- Mg(NCO)⁻ formation through loss of neutral NCO in DEA to gaseous Mg(NCO)2: r²SCAN-D4//ωB97X-D3(BJ) (remark: not checked against measurements) thermochemical threshold energy at 0 K 3.12 eV
- EI fragmentation Ni(CO)2(OH2) + e⁻ → [H2O]⁺ + Ni(CO)2 + 2e⁻ (gas phase): r²SCAN-D4//ωB97X-D3(BJ) (remark: not checked against measurements) thermochemical threshold energy at 0 K 13.05 eV
- gas-phase dissociative electron attachment e⁻ + As(SiMe3)Cl2 → AsCl2 + SiMe3⁻: r²SCAN-D4//ωB97X-D3(BJ) (remark: not checked against measurements) thermochemical threshold energy at 0 K 1.88 eV
- loss of H⁻ from SnH(CF3) on gas-phase electron attachment to leave neutral Sn(CF3): r²SCAN-D4//ωB97X-D3(BJ) (remark: not checked against measurements) thermochemical threshold energy at 0 K 1.85 eV
- gas-phase dissociative electron attachment e⁻ + Hhfac → CF3C(OH)CHCO⁻ (rearranged) + CF3, parent molecule: hexafluoroacetylacetone (enol): ωB97M-V//ωB97X-D3(BJ) (remark: not checked against measurements) thermochemical threshold energy at 0 K 0.27 eV
- gas-phase dissociative ionization e⁻ + W(vinyl)Cl5 → WCl5 + C2H3⁺ + 2 e⁻: B2GP-PLYP-D3(BJ)//ωB97X-D3(BJ) (remark: not checked against measurements) thermochemical threshold energy at 0 K 10.19 eV
- the gas-phase ion-pair formation e⁻ + Ni(CO)2(NCMe) → Ni(CO)2⁻ + MeCN⁺ + e⁻, NCMe: acetonitrile: B2GP-PLYP-D3(BJ)//ωB97X-D3(BJ) (remark: not checked against measurements; the double hybrid and the other functionals disagree; spin-contaminated) thermochemical threshold energy at 0 K 14.71 eV
- the gas-phase ion-pair formation e⁻ + Ta(OEt)4 → Ta(OEt)3⁺ + OEt⁻ + e⁻: ωB97M-V//ωB97X-D3(BJ) (remark: not checked against measurements) thermochemical threshold energy at 0 K 7.80 eV